amorphous WO₃, OH coverage 4.1 nm⁻² (native WOx model), reaction C2H5O* → C2H4O + H* at a full inhibitor layer of ethanol (bound by EtOH + OH* → C2H5O* + H2O; 3.4 per nm²), in-plane cell area 1.46 nm² by transition-state theory on optB88-vdW//r²SCAN+rVV10 (remark: r2SCAN+rVV10 missed its lab check on layers' densities and losses; may be too low, as electrons probably enter the slab's coarsely sampled conduction band; one patch of a glass that a learned potential made; with estimated vibrations) → log10 of the rate constant of the forward reaction in s⁻¹ (250 °C) -7.1
Mo(110) (clean surface), reaction CHO2* → CHO* + O* at a full inhibitor layer of HCOOH (bound by HCOOH → CHO2* + ½ H2; 7.2 per nm²), in-plane cell area 1.54 nm² by transition-state theory on optB88-vdW//r²SCAN+rVV10 (remark: r2SCAN+rVV10 missed its lab check on layers' densities and losses; with estimated vibrations) → log10 of the rate constant of the forward reaction in s⁻¹ (250 °C) -2.7
monoclinic ZrO₂(1̄11), hydroxylated (4.5 bridging OH per nm²), reaction C4H9S* → C4H8 + S* + H* at a full inhibitor layer of butanethiol (bound by BuSH + OH* → C4H9S* + H2O; 3.0 per nm²), in-plane cell area 1.33 nm² by transition-state theory on HSE06-D3(BJ)//r²SCAN+rVV10 (remark: r2SCAN+rVV10 missed its lab check on layers' densities and losses; with estimated vibrations) → log10 of the rate constant of the forward reaction in s⁻¹ (250 °C) -8.7